r2SCAN predicts that Ni6ZnAl3 (P21/m) has a field gradient Vzz (Zn) of 0.82 ×10²¹ V/m², a field gradient's asymmetry (Zn) of 0.98, a quadrupole coupling size (Zn) of 2.41 MHz and a highest NQR line (Zn) of 0.640 MHz.

r2SCAN+U predicts that NaCrF4 (P2_1/c) has a field gradient Vzz (Na) of -0.89 ×10²¹ V/m², a field gradient's asymmetry (Na) of 0.66, a quadrupole coupling size (Na) of 2.23 MHz, a highest NQR line (Na) of 1.20 MHz, a field gradient Vzz (Cr) of 3.18 ×10²¹ V/m² and a field gradient's asymmetry (Cr) of 0.07.

r2SCAN predicts that SrMg2ZnIn4 (R-3m) has a field gradient Vzz (Sr) of -1.15 ×10²¹ V/m², a field gradient's asymmetry (Sr) of 0.00, a quadrupole coupling size (Sr) of 8.44 MHz, a highest NQR line (Sr) of 1.41 MHz, a field gradient Vzz (Mg) of 0.70 ×10²¹ V/m² and a field gradient's asymmetry (Mg) of 0.00.

r2SCAN gives Sc4MgRu3 (P4/mmm) a field gradient Vzz (Sc) of -1.70 ×10²¹ V/m², a field gradient's asymmetry (Sc) of 0.74, a quadrupole coupling size (Sc) of 9.04 MHz, a highest NQR line (Sc) of 1.83 MHz, a field gradient Vzz (Mg) of 0.06 ×10²¹ V/m² and a field gradient's asymmetry (Mg) of 0.00.

r2SCAN gives TaNbSb4 (Cm) a field gradient Vzz (Ta) of -17.4 ×10²¹ V/m², a field gradient's asymmetry (Ta) of 0.28, a quadrupole coupling size (Ta) of 1335 MHz, a highest NQR line (Ta) of 284 MHz, a field gradient Vzz (Nb) of -6.51 ×10²¹ V/m² and a field gradient's asymmetry (Nb) of 0.31.

r2SCAN predicts that ordered TiGe0.75Si0.25 (P2_1/m) has a field gradient Vzz (Si) of -1.87 ×10²¹ V/m² and a field gradient's asymmetry (Si) of 0.64.

r2SCAN+rVV10 predicts that PdSe2I6 (P-1) has a field gradient Vzz (Se) of -40.2 ×10²¹ V/m² and a field gradient's asymmetry (Se) of 0.60.

r2SCAN+U gives Bi2CoTiO6 (R3) a field gradient Vzz (Co) of 9.55 ×10²¹ V/m², a field gradient's asymmetry (Co) of 0.00, a quadrupole coupling size (Co) of 97.0 MHz, a highest NQR line (Co) of 20.8 MHz, a field gradient Vzz (Ti) of 2.64 ×10²¹ V/m² and a field gradient's asymmetry (Ti) of 0.00.

r2SCAN+U gives InTiF4 (C2/c) a field gradient Vzz (In) of -5.40 ×10²¹ V/m², a field gradient's asymmetry (In) of 0.04, a quadrupole coupling size (In) of 101 MHz, a highest NQR line (In) of 16.8 MHz, a field gradient Vzz (Ti) of 5.48 ×10²¹ V/m² and a field gradient's asymmetry (Ti) of 0.12.

r2SCAN predicts that K2TeOF4 (Cmcm) has a field gradient Vzz (F) of 8.79 ×10²¹ V/m² and a field gradient's asymmetry (F) of 0.37.

r2SCAN+rVV10 predicts that Rb3GdP2S8 (P2_1) has a field gradient Vzz (Gd) of -10.0 ×10²¹ V/m², a field gradient's asymmetry (Gd) of 0.08, a quadrupole coupling size (Gd) of 308 MHz and a highest NQR line (Gd) of 154 MHz.

r2SCAN gives Ca5Si3F (I4/mcm) a field gradient Vzz (F) of 0.87 ×10²¹ V/m² and a field gradient's asymmetry (F) of 0.00.